Simulation summary

Compound & Space group & System & Method & Remark & Result \\
\hline
ordered InP$_{0.4}$As$_{0.6}$ & Cm & Se$_\text{P}$ (site 2 of 2), 1 in 6 & GGA-PBE & doubtful: it includes the strain energy of another functional's geometry & substitutional energy -0.2 eV \\
rock-salt InN & Fm-3m & (001) surface, 7.0 Å film & GGA-PBE & - & density of states within about 0.2 eV of the Fermi energy 0.118 states/eV per atom \\
BiS$_{3}$Sb$_{3}$Te$_{3}$ & Cm & - & r2SCAN+D3(BJ) & doubtful: the gap is so narrow that the bands may be inverted & electron effective mass m* 0.17 m0 \\
Al$_{6}$TaW & P4/mmm & W$_\text{Ta}$ (q = 0), 32-atom cell & GGA-PBEsol & doubtful: the cells may differ in a second way, such as a distortion that only some of them made, so their differences needn't come from the stated change & greatest distance moved by any host atom 0.151 Å \\